At the PBEsol on r2SCAN+rVV10 geometries level, a free-standing (111) slab of polar orthorhombic (Pca21) HfO$_2$ with 6 cation layers (polar axis c, with 1 × (OH⁻ added on the positive face and H⁺ added on the negative face), doped with 2 N for O and 1 O vacancy per 45 Å² cell, dopants in the outermost cation layer at the polarization's negative face) (remark: the same calculation in r2SCAN+rVV10 missed its lab check; includes a lasting rearrangement of the host; the doped film is only metastable with the dopants in the middle) shows an energy of segregation from the center of the slab (negative if exothermic) of -0.682 eV per N. At the PBE0-D3(BJ)//ωB97X-D3(BJ) level, gaseous CrCpF (name: (cyclopentadienyl)fluorochromium) (remark: not checked against measurements) shows a vertical IE of 7.23 eV, an adiabatic IP of 6.98 eV, an electron affinity at the fixed neutral geometry of 0.53 eV, an electron affinity E(optimized neutral) − E(optimized anion) of 0.90 eV and a vertical detachment energy (VDE) of the anion of 1.50 eV. According to r2SCAN+rVV10, a zero-bias junction of FE Hf$_{0.5}$Zr$_{0.5}$O$_2$(001) (Pca2_1) with N-terminated TiN(111) on both sides (8 cation planes thick, ordered alloy, rock-salt TiN strained to fit the film, abrupt single-domain model, polarization counted from cubic fluorite, with 1 O added for each outermost cation at its top interface, polarized toward the top interface) (remark: not checked against measurements; an electrode reconstructed) has a zero-field OOP polarization of the mid-film geometry (ref. cubic fluorite) of 55.8 μC cm⁻², a displacement field D in the middle of the film of 56.1 μC cm⁻² and an out-of-plane strain at the film center relative to bulk with the same in-plane lattice parameters of -0.1 %. According to r2SCAN, a C–Si defect pair (C$_{As}$–Si$_{Al}$) in AlAs (aluminum arsenide) (charge 0, C3v symmetry, local vibrational mode: the 4th highest of 5 found about its light atoms, 2-fold degenerate, in a phonon gap) (remark: its lab check passed, but had no case like this; further local modes may be missing) has a harmonic vibrational frequency of 261 1/cm, a wavenumber ν̃ in the harmonic approximation (Si-30 replacing Si-28 on the defect's Si site) of 261 1/cm and an ω$_{harm}$ (¹²C → ¹³C at the defect's C) of 260 1/cm. According to r2SCAN with HSE06 band edges, Rh at the Mg position in normal spinel magnesium aluminum oxide (remark: less sure for a partly filled d or f shell; the host's gap may be too narrow) has a (2+/+) CTL above the VBM of 1.60 eV, a (2+/+) CTL below the CBM of 5.58 eV, a (+/0) CTL above the VBM of 2.49 eV, a donor ionization energy (+/0) of 4.69 eV, an acceptor ionization energy (0/−) of 5.48 eV and a (0/−) CTL below the CBM of 1.70 eV. According to r2SCAN-D4//ωB97X-D3(BJ), the protolysis reaction Ti(CH$_3$)Cl$_3$(g) + CH$_3$CH(CH$_3$)OH(g) → Ti(CH$_3$CH(CH$_3$)O)(CH$_3$)Cl$_2$(g) + HCl(g) (remark: the same calculation in ωB97M-V missed its lab check on transition metals' reaction enthalpies) has a ΔH of reaction at 298 K of -12.8 kJ mol⁻¹. According to PBEsol ΔSCF on r2SCAN+rVV10 geometries, a surface N atom (bonded to 2 Si, and to N of the adsorbate; 0.3 Å below the adsorbate-free surface's top heavy atom) beside intact adsorbed N2O on bare β-Si3N4(0001) (coverage 0.67 per nm²) (remark: its lab check passed, but had no case like this; the surface is metastable, as it has a lower form) has a N 1s binding energy (referenced to the vacuum level of the adsorbate-free surface, calibrated to one measured line) of 404.99 eV and an E$_B$(N 1s) − E$_B$(substrate N 1s) of 2.18 eV. At the r2SCAN+rVV10 with HSE06 band edges level, the Ta interstitial in 2H-molybdenum ditelluride (remark: a lower state may be missing; not converged with the cell's size; spin-orbit coupling matters here, and is left out; less sure for a partly filled d or f shell) shows a (+/0) CTL above the VBM of 0.42 eV, a donor ionization energy (+/0) of 0.77 eV, an acceptor ionization energy (0/−) of 0.81 eV and a (0/−) CTL below the CBM of 0.38 eV. According to RPBE on rescaled r2SCAN geometries, the S interstitial in tetragonal titanium aluminum nitride (TiAlN$_2$) [#141] (lowest-energy site, S referenced to H$_2$S with H$_2$ as by-product) (remark: not checked against measurements; the small cell strains the interstitial, raising its energy) has a heat of solution without zero-point correction of 6.10 eV and a solution energy E$_{sol}$ with r²SCAN ZPE of 6.04 eV. At the harmonic transition-state theory on rev-vdW-DF2 level, the reaction Rh(Me-amd)(CO)* → Rh(Me-amd)* + CO* on Si-terminated MnP-type RhSi(011) (axes b < a < c) precovered with 15.2 Si per nm² (1.58 nm² cell, Me-amd: N,N'-dimethylacetamidinate) (remark: this method missed its lab check on clean surfaces' barriers; the surface itself rearranges; the barrier may be far too high, as the path may not begin at the reactant's lowest pose) shows a log10 of the reverse rate constant in s⁻¹ at 300 °C, per site at unit coverages of 11.0. At the r2SCAN+rVV10//rev-vdW-DF2 level, CHOH* dissociating to HCO* + H* on Al/Cu-terminated η2-CuAl(001) (b < c < a) (remark: the same calculation in rev-vdW-DF2 missed its lab check) shows an intrinsic activation energy of the surface step, from the adsorbed reactant of 0.73 eV. According to RPBE//rev-vdW-DF2, atomic I adsorbed on Ru/Si-terminated CsCl-type RuSi(110) precovered with 7.2 Cl per nm² (0.97 nm² cell) (remark: the same calculation in rev-vdW-DF2 missed its lab check on clean surfaces; the layer rearranges into a higher form than its reference, and a lower one may exist) has an energy of adsorption (negative = exothermic) of -1.29 eV and a change in adsorbate binding energy from the clean surface (positive = weakened, negative = strengthened) of 0.83 eV.